trigonal NbWZr2S8 (P3m1, No. 156), at a pressure of 1 GPa by HSE06+D3(BJ) → density of states within about 0.4 eV of the Fermi level 0.221 states/eV per atom
hexagonal Hf4AuCdC2 (P-6m2, No. 187), lattice fixed to that of Hf4AuZnC2 by TPSS → density of states within about 0.2 eV of the Fermi level 0.518 states/eV per atom
AuCu8 (I4/mmm) by PBEsol → volume 12 Å³/atom
CaMgTi4O10 (Amm2), +1% uniaxial strain along [001] by r²SCAN+D3(BJ) (remark: doubtful) → mean electron mass 1.35 m_e
TiNiCo2 (P4/mmm) by LDA → net moment 0.3 μB/atom
monoclinic Pb2Sn2HgS5 (Cm, No. 8), ε_biax = +1% in the (001) plane by HSE06 → longest distance from S to its first shell of neighbours 3.193 Å, strain normal to the (001) plane -0.761 %
rhombohedral ZnSc2SnO6 (R3, No. 146) by PBEsol → calculated smallest direct gap 3.029 eV
cubic CaSiCl6 (Fm-3m, No. 225) by HSEsol+SOC → mean electron mass 0.44 m_e
tetragonal VPd7 (I4/mmm, No. 139), ε_biax = +3% in the (110) plane by r2SCAN → lattice constant a 3.928 Å, lattice constant c 15.81 Å, density 10.85 g/cm³, mean distance to the nearest neighbour 2.705 Å, shortest distance from V to its first shell of neighbours 2.705 Å, longest distance from V to its first shell of neighbours 2.848 Å
tetragonal calcium orthogermanate (I4/mmm, No. 139), at a pressure of 16 GPa by DD-RSH-CAM → calculated band gap 7.8 eV
rhombohedral SrMg2Ta2O8 (R3m, No. 160) by SevenNet-l3i5 (machine-learned potential) → lowest optical phonon at the zone centre (negative if imaginary) -105.8 cm⁻¹
LiCu2F4 (Fd-3m) by r2SCAN → density of states within about 0.4 eV of the Fermi level 0.772 states/eV per atom, spin polarisation near the Fermi level -99.76 %, largest spin moment on one atom 0.437 μB
cubic V4Co4SiGe3 (P-43m, No. 215) by PBEsol → energy of formation -0.5 eV/atom
orthorhombic Pb2PdO3 (Immm, No. 71) by LAK → density of states within about 0.2 eV of the Fermi level 0.071 states/eV per atom
monoclinic Ag2In2Te3Se (Pc, No. 7) by r2SCAN → volume 33 Å³/atom
orthorhombic Cd4Zn4Se7Te (Pmm2, No. 25), +1.5% shear, axes [001] and [100] by PBEsol → hole mass (harmonic mean over directions) 0.176 m_e, energy relative to the unstrained cell 0.494 meV/atom, shear stress 0.416 GPa
WZrS2Se2 (P3m1) by r²SCAN+rVV10 → energy of formation -1.0 eV/atom
tetragonal HfFeRhIn (P-42m, No. 111) by SOGGA → density of states within about 0.4 eV of the Fermi level 0.518 states/eV per atom
trigonal BaRuPtO6 (P312, No. 149) by PBEsol → density of states within about 0.4 eV of the Fermi level 0.442 states/eV per atom, spin polarisation near the Fermi level 38.52 %, largest spin moment on one atom 1.236 μB
rhombohedral zinc metasilicate (R3c, No. 161) by HSE06 → lowest optical phonon at the zone centre (negative if imaginary) 110.4 cm⁻¹
trigonal Ca2Al2S5 (P-3m1, No. 164), lattice fixed to that of Ca2Al2Se5 by rSCAN → mean electron mass 0.32 m_e
rhombohedral YCo2NiGa4 (R-3m, No. 166), -1% [0001] uniaxial strain by r2SCAN → density of states within about 0.2 eV of the Fermi level 0.524 states/eV per atom, energy relative to the unstrained cell 0.707 meV/atom, uniaxial stress, positive in tension -1.525 GPa
PF3 (P63), at 2 GPa by DD-r²SCANH → calculated smallest direct gap 10.46 eV
MnAu6Zn (C2/m) by LDA → density of states within about 0.2 eV of the Fermi level 0.403 states/eV per atom, spin polarisation near the Fermi level -26.51 %, largest spin moment on one atom 3.787 μB
orthorhombic Be2Zn2STe3 (Pmm2, No. 25) by HSE06 → calculated smallest direct gap 2.381 eV, median energy of the optical transitions 6.153 eV
F (Fmmm), at 4 GPa by rev-vdW-DF2 → mean electron mass 1.20 m_e
orthorhombic PbSnS2 (Amm2, No. 38) by r²SCAN+rVV10 → volume 25 Å³/atom
rhombohedral Ni2CuIn4 (R-3m, No. 166), lattice fixed to that of Ni2AuIn4 by PBEsol → density of states within about 0.2 eV of the Fermi level 0.512 states/eV per atom, shear modulus (Hill average) 22.57 GPa, Young's modulus (Hill average) 61.12 GPa, elastic constant C11 93.80 GPa, elastic constant C12 61.42 GPa, elastic constant C13 57.03 GPa
rhombohedral C6H18Cr2N12 (R-3, No. 148) by r2SCAN → mean electron mass 4.03 m_e
cubic Hf3Sn (Pm-3n, No. 223), lattice fixed to that of Ta3Sn by PBEsol → calculated band gap 0.0 eV
orthorhombic HfZrN2 (Pmmn, No. 59) by AM05 (remark: doubtful: it includes the strain energy of another functional's geometry) → energy of formation -1.8 eV/atom
tetragonal Ru4Ni5 (I4/mmm, No. 139), lattice fixed to that of Fe4Ni5 by r2SCAN → density of states within about 0.2 eV of the Fermi level 1.349 states/eV per atom, shear modulus (Hill average) 153.8 GPa, Young's modulus (Hill average) 404.1 GPa, elastic constant C11 551.4 GPa, elastic constant C12 198.6 GPa, elastic constant C13 306.9 GPa